formula; method; dTS(Sc-Cl), breaking bond [Å]; d(Al–Cl) at the transition state for the incipient bond [Å]; ν‡ (magnitude of the imaginary frequency, fixed slab) [cm-1]; net adsorbate charge at the transition state from Bader analysis [e]; ZPE difference between transition state and initial state [eV]
the reaction Al(N(CH3)2)3* + ScCl3* → Al(N(CH3)2)3Cl* + ScCl2* on Al/Sc-terminated Al3Sc(111); rev-vdW-DF2; 4.26; 2.73; 70; -1.16; 0.03